Q: What does DD-PBE0 on HSE06 geometries give for the N$_{\mathrm{O}}$–Zn$_{\mathrm{In}}$ pair in bixbyite indium oxide (charge +2, spin 1, on the In site with 6 O at a mean 2.19 Å, about C1 symmetry, nucleus: In with 5 O at 2.09 to 2.18 Å, 2.68 Å from the atom with the most spin)?
A: The quadrupole coupling eQVzz/h of ¹¹⁵In is 301 MHz and the net spin on the atom (in its Voronoi cell) is 0.015 electrons.